Computed values

Task: estimate the HSE06 hybrid DFT result for bismuth replacing tin ($\mathrm{Bi_{Sn}}$) in tetragonal rutile SnO$_{2}$ (charge 0, spin 1/2, about D2h symmetry, nucleus: Sn with 6 O at 2.06 to 2.07 Å, 4.75 Å from the atom with the most spin, mean of 4 alike) (remark: the isotropic part lacks core polarization).
Answer: Fermi contact term of the ¹¹⁹Sn hyperfine interaction -35.9 MHz and ¹¹⁹Sn dipolar hyperfine coupling T (A∥ = a$_{iso}$ + 2T) -0.18 MHz